First-principles data

[HSE06] BiTeBr (bismuth tellurobromide) (#156): theoretical smallest direct gap = 1.73 eV [measured: smallest direct gap 0.59 eV (absorption edge)]